## amorphous Al2O3 with 7.2 OH per nm², reaction MoCl5 → MoCl4* + Cl* at a full inhibitor layer of methanesulfonic acid (bound by MeSO3H + OH* → CH3SO3* + H2O; 3.6 per nm²), less one molecule per cell,, 1.11 nm² cell
r²SCAN+rVV10 results
remark: not checked against measurements; an unconfirmed saddle; one patch of a glass that a learned potential made; the slab has a lower form
TS energy relative to separated reactants: -0.57 eV
Ea from the adsorbed state: 0.56 eV
change in transition-state energy on inhibition, inhibited minus uninhibited, most favourable site on each surface: 1.19 eV

## monoclinic ZrO2 [P21/c], H migration by the interstitial mechanism, path: the lowest for long-range travel within one plane, charge +1
GGA-PBEsol results
remark: a rival form or path lies close; not checked against measurements
minimum eigenvalue of ΔPij = Pij(saddle) − ⟨Pij(ground state)⟩, averaged over orientations, P being the elastic dipole tensor (positive for expansion): -3.5 eV
intermediate principal component of the activation elastic dipole, saddle point minus orientation-averaged ground state (positive if it expands the crystal): 1.7 eV
highest principal value of the activation elastic dipole tensor (saddle point minus orientation-averaged ground state, positive for expansion): 6.3 eV

## Cr₅B₃ [No. 140], r2SCAN-optimized geometry
HSE06 + Boltzmann transport with a constant relaxation time results
remark: the same calculation in r2SCAN missed its lab check on Hall coefficients for a constant mean free path
ordinary low-field Hall coefficient RH for B ∥ a at 295 K (negative for electrons): -2.67 ×10⁻¹⁰ m³/C
normal Hall coefficient at 295 K in a weak magnetic field parallel to c (negative for n-type conduction): -2.88 ×10⁻¹⁰ m³/C
direction-averaged ordinary low-field Hall coefficient RH at 295 K (negative for electrons): -2.74 ×10⁻¹⁰ m³/C

## quartz (silicon dioxide) [No. 154], Hᵢ–Fᵢ, charge +1, spin 1/2, about C1 symmetry, nucleus: O with 2 Si at 1.62 Å, 2.86 Å from the atom with the most spin
r²SCAN on HSE06 geometries results
remark: HSE06, which gave the structure, may spread the hole too far
e²qQ/h for ¹⁷O: -5.11 MHz
net spin within the atom's Voronoi cell: 0.019 electrons

## a-In–Ga–Zn–O with cation ratio In:Ga:Zn = 4:1:1, O atom (bonded to 3 In and 1 Zn; 3.67 Å from the defect) at interstitial H (charge -1; as a hydroxyl; nearest metals In at 2.4 Å, Zn at 2.6 Å, In at 2.8 Å, In at 2.8 Å and In at 3.1 Å)
r²SCAN results
remark: not checked against measurements; a learned potential made the glass; metals trap two of the electrons, and in HSE06 such forms are almost never as stable as charge +1; includes a lasting rearrangement of the glass; without the cell's charged background, about 0.2 eV higher per unit of positive charge; with the core hole its sign may differ
initial-state contribution to the O 1s binding energy shift from the average over O atoms in the defect-free film: -0.16 eV
ΔEB(O 1s, initial state) with respect to the same site in the defect-free cell: -0.27 eV

## CH₃OH* on Pt(111)
rev-vdW-DF2 results
ΔE_ZPE upon adsorption: 0.05 eV
q_Bader(ads): 0.11 e
work function change upon adsorption at one adsorbate per 1.29 nm²: -0.69 eV
maximum harmonic vibrational wavenumber of the adsorbate: 3567 cm⁻¹

## Ga-doped wurtzite Al₀.₇₅Sc₀.₂₅N with Ga on 16.7% of cation sites, (0001) film, 0% biaxial strain, one Al₂₈Sc₁₂Ga₈N₄₈ SQS
GGA-PBEsol results
remark: the same calculation in r2SCAN+rVV10 missed its lab check
ε∞,⊥: 5.40
high-frequency relative permittivity ε∞ along c: 5.66

## gas-phase dissociative ionization e⁻ + Mo(CO)4(SMe2) → Mo(CO)3(SMe2) + CO⁺ + 2 e⁻
B2GP-PLYP-D3(BJ)//ωB97X-D3(BJ) results
remark: not checked against measurements
thermochemical threshold at 0 K: 15.75 eV

## pair of neutral Al and Ti atoms in vacuum, spin-polarized (unrestricted), lowest state found
scalar-relativistic CCSD(T) results
remark: unlike r2SCAN's
excess of α over β electrons at an interatomic distance of 1.8 Å: 1

## HF adsorbed on fluorinated hexagonal La2O3(0001), with 15.0 F per nm², non-dissociative adsorption, θ = 0.83 nm⁻²
HSE06-D3//r²SCAN+rVV10 results
remark: not checked against measurements; one of several forms of this termination; the surface is metastable, as it has a lower form
adsorption energy E_ads (negative = exothermic): -0.58 eV

## Pd₂CaP₂ [No. 139], r2SCAN-optimized geometry
HSE results
Sharvin conductance per unit area through the (001) plane: 0.648 ×10¹⁵ S/m²
Sharvin conductance per unit area through the (100) plane: 0.485 ×10¹⁵ S/m²
Sharvin conductance per unit area through the (110) plane: 0.497 ×10¹⁵ S/m²
Sharvin conductance per unit area through the (101) plane: 0.532 ×10¹⁵ S/m²
Sharvin conductance per unit area through the (111) plane: 0.512 ×10¹⁵ S/m²

## isolated Ir atom on a suspended pristine 1H-TaS₂ monolayer
r²SCAN+rVV10 on rev-vdW-DF2 geometries results
remark: not checked against measurements; noisy, as this method makes the sheet falsely magnetic
penetration barrier through the sheet from the most stable site: 3.26 eV

## the gas-phase reaction MoOCl4 + cyclo[OSiH2OSiH2OSiH2] → MoO(OSiH2OSiH2OSiH2Cl)Cl3, second reactant: a molecular model of a siloxane ring of three Si; surface modeled: silica
transition-state theory with Eckart tunneling on r²SCAN-D4//ωB97X-D3(BJ) results
remark: not checked against measurements
log₁₀ of the rate coefficient in cm³ molecule⁻¹ s⁻¹ at 100 °C in the high-pressure limit: -25.3
log₁₀ of the rate coefficient in cm³ molecule⁻¹ s⁻¹ at 200 °C in the high-pressure limit: -23.1
log₁₀ of the rate coefficient in cm³ molecule⁻¹ s⁻¹ at 300 °C in the high-pressure limit: -21.7
log₁₀ of the rate coefficient in cm³ molecule⁻¹ s⁻¹ at 400 °C in the high-pressure limit: -20.6

## SiH₄ on clean Nb(110), coverage 0.81 per nm², reacted: split into SiH (on Nb) and 3 × H (on Nb), 3 Si-H bonds opened
r²SCAN+rVV10 results
remark: this method missed its lab check
ΔE_ads, reactive, from the gas phase (exothermic < 0): -4.10 eV

## SiF₂/a-HfO₂ with 6.7 surface OH groups per nm², non-dissociative adsorption, θ = 0.84 nm⁻²
r²SCAN+rVV10 results
remark: one small patch, and a learned potential made the glass
surface deformation energy: 0.79 eV
ΔE_def of the adsorbate: 0.28 eV
interaction energy of the deformed adsorbate and surface: -2.47 eV
nonlocal dispersion contribution to the adsorption energy: -0.17 eV
ΔZPE_ads: 0.05 eV
maximum harmonic frequency of the adsorbate: 739 cm⁻¹

## clean (110)-oriented RuAl surface, surface Al atom (bonded to 6 Ru and 3 Al, and to F of the adsorbate; 0.1 Å above the adsorbate-free surface's top heavy atom) beside intact adsorbed TaF5, adsorbed at an areal density of 1.00/nm²
r²SCAN on r²SCAN+rVV10 geometries results
atoms-in-molecules (AIM) charge on Al in the ground state: 1.99 e
Bader atomic charge q(Al) in the core-hole final state, hole charge counted: 0.75 e